First-principles data

Q: What does DFT-r2SCAN give for an O atom (of a hydroxyl; neighbours In at 2.23 Å (which has 6 O), In at 2.26 Å (5 O), In at 2.40 Å (6 O); H at 0.984 Å; 0.98 Å from the defect) at interstitial H (charge +1; as a hydroxyl; nearest metals Ga at 2.5 Å, In at 2.6 Å, In at 2.6 Å, In at 2.8 Å and Zn at 3.2 Å) in amorphous mixed oxide of indium, gallium and zinc in the atomic proportions 2:3:1 (remark: such values missed their lab check; a learned potential made the glass; includes a lasting rearrangement of the glass)?
A: The C_Q(¹⁷O) is -4.98 MHz and the asymmetry parameter of the nuclear quadrupole interaction is 0.20.

Task: estimate the LAK on r2SCAN geometries result for an O atom (bonded to 3 In and 1 Ga; 3.15 Å from the defect) at interstitial H (charge -1; as a hydroxyl; nearest metals In at 2.5 Å, Ga at 2.7 Å, In at 2.8 Å, In at 2.8 Å and Ga at 2.9 Å) in amorphous indium-gallium oxide (2:1 In:Ga) (remark: such values missed their lab check; a learned potential made the glass; it may ionize in a larger cell; metals trap two of the electrons, and in HSE06 such forms are almost never as stable as charge +1; includes a lasting rearrangement of the glass).
Answer: C_Q(¹⁷O) 2.44 MHz

Q: What does DFT-r2SCAN give for an O atom (bonded to 2 In and 1 Ga; 3.04 Å from the defect) at an O vacancy holding one H (charge +1; as H on metal; the missing O was bonded to 1 Ga and 3 Zn; nearest metals Ga at 1.8 Å, Zn at 2.1 Å, Zn at 2.4 Å, Zn at 2.5 Å and In at 3.2 Å) in amorphous mixed oxide of indium, gallium and zinc in the atomic proportions 3:2:1 (remark: such values missed their lab check; a learned potential made the glass)?
A: The C_Q(¹⁷O) is 5.11 MHz and the asymmetry parameter of the nuclear quadrupole interaction is 0.64.

Task: estimate the HSE06 on r2SCAN geometries result for an O atom (bonded to 1 Ga and 2 Zn; 2.65 Å from the defect) at interstitial H (charge -1; as H on metal; nearest metals Zn at 1.7 Å, Zn at 1.7 Å, Ga at 2.6 Å, Ga at 3.1 Å and In at 3.3 Å) in amorphous In-Ga-Zn oxide (In:Ga:Zn = 1:4:1) (remark: such values missed their lab check; a learned potential made the glass; usually not the lowest form at this charge).
Answer: C_Q(¹⁷O) -4.81 MHz

Q: What does HSE06 on r2SCAN geometries give for an O atom (bonded to 1 Ga and 2 Zn; 2.58 Å from the defect) at interstitial H (charge -1; as H on metal; nearest metals Ga at 1.6 Å, Ga at 2.7 Å, Zn at 3.0 Å, Zn at 3.0 Å and Ga at 3.1 Å) in amorphous gallium-zinc oxide (2:1 Ga:Zn) (remark: such values missed their lab check; a learned potential made the glass; usually not the lowest form at this charge)?
A: The C_Q(¹⁷O) is 5.22 MHz.